formula, theory, remark, result
a-Ge16In12Te72, r2SCAN+rVV10, a learned potential made the glass, density 5.577 g cm⁻³; E-modulus 20.698 GPa; mean coordination number (MCN) 2.847; average bond length 2.780 Å; ΔEf -0.044 eV per atom
amorphous 49.1ZrO2–13.8La2O3–25.2SiO2–11.9Y2O3 (mol%), r2SCAN+rVV10, a learned potential made the glass, density 5.14 g cm⁻³
amorphous Hf75Al19Si6 oxide, r2SCAN+rVV10, a learned potential made the glass, density 8.135 g cm⁻³; E-modulus 144.954 GPa; mean cationic coordination number ⟨CN⟩ 5.907; average bond length 2.045 Å; ΔEf -3.573 eV per atom
a-Si0.73Ba0.21Y0.06O0.542N0.812, r2SCAN+rVV10, a learned potential made the glass, density 3.76 g cm⁻³